Calculated properties

## CH₂C(CH₂)NC adsorbed on the Ni/Si termination of NiSi(111)
RPBE//rev-vdW-DF2 results
remark: the same calculation in rev-vdW-DF2 missed its lab check
formation energy taking CH₄(g), NH₃(g) and H₂(g) as reference states: 6.44 eV